Computed values

1. hexagonal YCu$_5$ (0001)/cubic CdS (111)B interface, fit 2: r2SCAN+rVV10 (remark: this method failed a lab check: work of separation) work of separation 2.21 J/m²
2. rhombohedral Sb (0001)/cubic AcH$_2$ (111) interface: r2SCAN+rVV10 work of separation 1.16 J/m², shortest distance across 3.46 Å, contact potential 1.70 eV
3. monoclinic Bi$_2$In$_4$S$_9$ (100)/cubic Ge (100) interface, fit 2: r2SCAN+rVV10 work of separation 0.611 J/m², shortest distance across 2.27 Å, interface dipole 0.141 eV
4. cubic NiAl (110)/cubic TaN (100) interface: r2SCAN+rVV10 work of separation 2.35 J/m², shortest distance across 2.07 Å, contact potential 1.73 eV
5. Fdd2 Ag2O3(010) on P21/c TaON(100): r2SCAN+rVV10 work of separation 1.47 J/m², shortest distance across 1.95 Å, interface dipole -0.894 eV
6. trigonal HfSe$_2$ (0001)/cubic GaP (111)B interface: r2SCAN+rVV10 work of separation 0.365 J/m², shortest distance across 2.47 Å, interface dipole -0.0617 eV
7. trigonal Ag$_2$F (01$\bar{1}$1)/orthorhombic Ba$_2$ZnSb$_2$ (110) interface: r2SCAN+rVV10 (remark: this method failed a lab check: work of separation) work of separation 1.34 J/m²
8. Fm-3m Pt(111) on P-6m2 WN(10-10), fit 4: r2SCAN+rVV10 work of separation 2.10 J/m², shortest distance across 2.06 Å, contact potential 0.755 eV
9. tetragonal MgAs$_4$ (100)/cubic GaAs (110) interface: r2SCAN+rVV10 work of separation 0.765 J/m², shortest distance across 2.42 Å, interface dipole -0.0945 eV
10. cubic CdS (110)/cubic ZnTe (110) interface: r2SCAN+rVV10 work of separation 1.03 J/m², shortest distance across 2.33 Å, interface dipole 0.0376 eV
11. cubic AlAs (110)/cubic CuBr (110) interface: r2SCAN+rVV10 work of separation 1.05 J/m², shortest distance across 2.29 Å, interface dipole 0.230 eV
12. I41/amd ZrSiO4(100) on R-3m NaHoS2(0001): r2SCAN+rVV10 work of separation 0.339 J/m², shortest distance across 2.33 Å, interface dipole 0.514 eV